We ran r²SCAN on PtO(PO4) (C2/c) and found that its heat of formation is -1.3 eV/atom. When MnFe3(PO4)4 (Pm) is calculated with r2SCAN+U, the elastic constant C44 is 51.7 GPa, the elastic constant C55 is 49.7 GPa, the elastic constant C66 is 32.6 GPa, the elastic constant C15 is -1.1 GPa, the elastic constant C25 is -2.9 GPa and the elastic constant C35 is -0.3 GPa.